DFT results

ωB97M-V//r²SCAN+rVV10 predicts that the ligand transfer F* + AlH(CH3)2 → H* + AlF(CH3)2, which hands H to a top Al atom (originally bonded to 2 O and 2 F) on α-Al₂O₃(0001) slab with a fluorinated surface holding 10.2 F per nm² (lateral cell area of 1.37 nm²) (remark: not checked against measurements; the starting site has a lower form) has a reactant adsorption energy before reaction (negative means binding) of -1.77 eV, an overall reaction energy, separated reactants to separated products of -0.26 eV, a ΔE from separated reactants to adsorbed products, prior to desorption of -2.18 eV and an E_des of the gaseous product of 1.92 eV.